Calculated properties

| Compound | Symmetry | System | Functional | Computed band gap E_g [eV] |
|---|---|---|---|---|
| Ta2NbAsP2 | Amm2, orthorhombic | uniaxially strained by -3% along [001], zero transverse strain | HSE06 hybrid DFT | 0.00 |